{"compound": "GaHf3Rh6Zn2", "space_group": "Immm, #71", "method": "AM05", "density of states within about 0.4 eV of the Fermi level [states/eV per atom]": 0.466}